Simulation summary

## PbB2ZrSO5 in P1, #1
LDA results
remark: doubtful
average electron effective mass: 1.44 m0

## CdBe2S2Se in Imm2
PBEsol+U results
average electron effective mass: 0.44 m0

## BaSrGa4O8 in P-31m
r2SCAN results
average electron effective mass: 0.36 m0

## YHTe2 in P2_1/m, #11
vdW-DF2 results
average electron effective mass: 0.86 m0

## potassium calcium magnesium fluoride K2CaMgF6 in Fm-3m, #225
PBEsol results
average electron effective mass: 0.53 m0

## potassium beryllium antimonide KBeSb in P-6m2, #187
vdW-DF2 results
average electron effective mass: 0.45 m0

## Be2HgZnTe4 in P3m1
PBEsol results
average electron effective mass: 0.11 m0

## AgCuGa2SeSTe2 in P1, #1
PBEsol results
remark: doubtful: the gap is so narrow that the bands may be inverted
average electron effective mass: 0.04 m0

## Ca3MgPAsI2 in Pm, #6
PBEsol results
average electron effective mass: 0.42 m0

## Cd5HgTe6 in P31m
optB86b-vdW results
average electron effective mass: 0.03 m0

## GaBr2I in C2/m, #12
rVV10 results
average electron effective mass: 0.48 m0

## HgCd3S2Te2 in P3m1, #156
HSE06 results
average electron effective mass: 0.09 m0

## cesium lithium antimonide CsLi2Sb in Pmmn, #59
mTASK results
average electron effective mass: 0.47 m0

## KMgN3O6 in R3, #146
TASK results
remark: doubtful
average electron effective mass: 5.05 m0

## sodium gold iodide Na3AuI2 in I4/mmm, #139
r2SCAN results
average electron effective mass: 0.60 m0

## BaSnSeO6 in P312, #149
AM05 results
average electron effective mass: 0.52 m0

## barium indium phosphide BaInP in P3m1, #156
r2SCAN results
remark: doubtful: two programs disagree under PBEsol
average electron effective mass: 0.85 m0

## Rb2Zn2PAs in P-6m2, #187
WC results
average electron effective mass: 0.07 m0

## Al3GaSnSb2Te in Cm, #8
r2SCAN results
average electron effective mass: 0.16 m0

## Zn3CdS2Se2 in Cm
GLLB-SC results
average electron effective mass: 0.15 m0

## PbZn3Te2Se2 in Cmm2, #35
OFR2 results
average electron effective mass: 0.28 m0

## PSCl in P3m1, #156
HSE06+D3(BJ) results
average electron effective mass: 0.70 m0

## ScAgSe2 in C2/m
r2SCAN results
average electron effective mass: 0.84 m0

## potassium lithium indium selenide KLiIn2Se4 in I-4, #82
PBEsol results
average electron effective mass: 0.23 m0

## AgAuInBS4 in I-4, #82
PBEsol results
average electron effective mass: 0.12 m0

## B3N2P in I-4m2, #119
PBEsol results
average electron effective mass: 0.41 m0

## K2NaLiSSe in Pmm2, #25
v2-sregTM results
average electron effective mass: 0.30 m0

## potassium niobium oxide KNbO2 in R3m, #160
vdW-DF3-opt2 results
remark: doubtful
average electron effective mass: 0.73 m0

## LiAgAl2Te3Se in Cm
r2SCAN results
remark: doubtful
average electron effective mass: 0.27 m0

## B2Ga2Al3P7 in R3m, #160
r2SCAN results
average electron effective mass: 0.23 m0

## Pb3CdSTe3 in R3m
PBEsol results
average electron effective mass: 0.15 m0

## sodium silver iodide NaAg4I5 in I4/mmm, #139
PBEsol+D3(BJ) results
average electron effective mass: 0.41 m0